PBE+U gives Co₂AuNaO₃ (No. 19) a maximum spin magnetic moment on a single atom of 2.630 Bohr magnetons.

r2SCAN predicts that Fe₂Sr₂GeO₇ (No. 4) has a maximum spin magnetic moment on a single atom of 3.980 Bohr magnetons.